When a (10-12)-oriented V2Ru3In surface (space group P-3m1) is calculated with r2SCAN, the E_surf is 2.00 J/m2.

We ran r2SCAN on a (101)-oriented La3SiO2N3 surface (space group Fmm2) (remark: may be polar) and found that its E_surf is 1.46 J/m2.

When a (01-12)-oriented Sb3Te2 surface (space group R-3m) is calculated with r2SCAN, the E_surf is 0.10 J/m2.

We ran r2SCAN+rVV10 on a (105)-oriented ZnGaPbBi3 surface (space group Imm2) and found that its E_surf is 0.45 J/m2.

When the (010) surface of Ca16HfGe15O48 (space group P-1) is calculated with r2SCAN, the E_surf is 1.37 J/m2.

We ran r2SCAN+rVV10 on a (001)-oriented GaSn2Sb surface (space group I-42d) and found that its E_surf is 0.68 J/m2.

We ran r2SCAN on the (102) surface of Hf4RuCu (space group P4/mmm) and found that its E_surf is 2.14 J/m2.

When a (11-3)-oriented TlAuBr4 surface (space group C2/c) is calculated with r2SCAN+rVV10, the E_surf is 0.23 J/m2.

When the (111) surface of Zr4Co2N (space group Fd-3m) is calculated with r2SCAN, the E_surf is 2.03 J/m2.

When a (10-1)-oriented Hf15MoO32 surface (space group Cm) is calculated with r2SCAN, the E_surf is 1.35 J/m2.

We ran r2SCAN on the (110) surface of Ti3Pd2 (space group P4/mmm) and found that its E_surf is 1.84 J/m2.

We ran r2SCAN on the (10-10) surface of TiWSi (space group P-62m) and found that its E_surf is 2.58 J/m2.